Simulation summary

According to PBEsol, KYHf2O6 (P4/mmm) has a mean electron mass of 0.50 m_e.

According to PBE, TaVSe5 (I4mm) (under 1 GPa pressure) has a volume of 36.6 Å³/atom.

At the PET-OMat-S (machine-learned potential) level, ordered Mg0.75Cd0.25S (Pm-3m) (remark: without LO-TO splitting) shows a top optical phonon of 282 cm-1.

At the PBEsol level, ordered V5Sn1.5Si1.5 (P-62m) (under biaxial strain of -3.6% in the (10-10) plane) shows a volume of 14.2 Å³/atom.

According to PBEsol, Al3SbAs2 (P3m1) has a bulk modulus of 64 GPa.

According to rSCAN, WTiO4 (I-4m2) (under biaxial strain of +3% in the (001) plane) has a density of states within about 0.2 eV of the Fermi level of 0.412 states/eV per atom, an energy relative to the unstrained cell of 38.99 meV/atom and a mean in-plane stress, positive in tension of 18.23 GPa.

According to LDA, Na5Pb2O6 (P-31m) has a volume of 15.5 Å³/atom.

According to r2SCAN, Cd2GeSiO6 (R3) has a lowest optical phonon at the zone centre (negative if imaginary) of 117.8 cm⁻¹, a mean electronic relative permittivity of 3.990, a long-wavelength refractive index (mean over directions) of 1.998 and a birefringence (extraordinary less ordinary index) of 0.048.

According to r2SCAN, SrLaFe4O7 (C2) has a net moment of 0.00 μB/atom.

At the RPBE level, La5Sb3 (P63/mcm) (lattice fixed to that of La5Pb3) shows a density of states within about 0.4 eV of the Fermi level of 1.149 states/eV per atom.

According to MACE-MPA-0 (machine-learned potential), YNbN2S (P-6m2) has a lowest optical phonon at the zone centre (negative if imaginary) of 58.59 cm⁻¹.

At the PBEsol+D3 level, wurtzite BeSe (P63mc) shows a transverse speed of sound in a polycrystal of 3.476 km/s and an elastic Debye temperature of 449.0 K.